{"compound": "EuGe2-type CaSi2", "space_group": "P-3m1", "system": "(10-11)-oriented surface", "method": "r²SCAN+rVV10", "surface energy per unit area [J/m^2]": 0.92}